{"compound": "rhombohedral LiCuIBr", "space_group": "R3m", "method": "LDA", "remark": "doubtful", "hole mass (harmonic mean over directions) [m_e]": 0.782}
{"compound": "4H-SiC", "system": "+2% isotropic strain within the (0001) plane", "method": "PBEsol", "hole mass (harmonic mean over directions) [m_e]": 0.507, "observed": "unstrained SiC (4H, P63mc): hole mass 1 m_e (300 K)"}
{"compound": "monoclinic ZrHf₂SiO₈", "space_group": "Pm", "method": "PBEsol", "hole mass (harmonic mean over directions) [m_e]": 1.994}
{"compound": "monoclinic TaNbV₂O₁₀", "space_group": "Pm", "system": "strained +3.38% in shear between [010] and [100]", "method": "PW91", "hole mass (harmonic mean over directions) [m_e]": 2.571, "energy relative to the unstrained cell [meV/atom]": 1.881, "shear stress [GPa]": 1.382}
{"compound": "ScGe2SbSe5", "space_group": "P3m1", "method": "PBEsol", "hole mass (harmonic mean over directions) [m_e]": 0.914}
{"compound": "LuAl3O6", "space_group": "R3", "system": "+1.5% biaxial strain in the (11-20) plane", "method": "PBE", "remark": "doubtful", "hole mass (harmonic mean over directions) [m_e]": 2.431}
{"compound": "rhombohedral Pb₃HgSe₄", "space_group": "R3̄m", "method": "PBE", "hole mass (harmonic mean over directions) [m_e]": 0.550}
{"compound": "SnSSe", "space_group": "Cm", "method": "LDA", "hole mass (harmonic mean over directions) [m_e]": 0.425}
{"compound": "Cd4HfSnO8", "space_group": "P2/m", "system": "at 5 GPa", "method": "TPSS", "remark": "doubtful", "hole mass (harmonic mean over directions) [m_e]": 2.064}
{"compound": "orthorhombic Na₂SiO₃", "space_group": "Cmc2₁", "system": "+1.2% isotropic strain within the (010) plane", "method": "GLLB-SC", "remark": "doubtful", "hole mass (harmonic mean over directions) [m_e]": 3.543}
{"compound": "tetragonal In₂S₃", "system": "-1.5% isotropic strain within the (001) plane", "method": "LDA", "hole mass (harmonic mean over directions) [m_e]": 1.095, "energy relative to the unstrained cell [meV/atom]": 2.141, "mean in-plane stress, positive in tension [GPa]": -0.968}
{"compound": "tetragonal PbZnO₂", "space_group": "P4/nmm", "system": "+2% isotropic strain within the (001) plane", "method": "PBEsol", "remark": "doubtful: the gap is so narrow that the bands may be inverted", "hole mass (harmonic mean over directions) [m_e]": 0.773}